Calculations on hexagonal LaNi2Cu3 (P6/mmm, hexagonal) with r²SCAN yield an interband ε_2 at 3 eV of 9.8 and an interband ε_2 at 5 eV of 6.0.